Calculated properties

Formula & Symmetry & Functional & Energy relative to the composition-weighted average of Li2TeO4 and Li2SeO4 in their P4122 forms [meV/atom] \\
\hline
orthorhombic Li4TeSeO8 & P222_1 & SCAN & 7.034 \\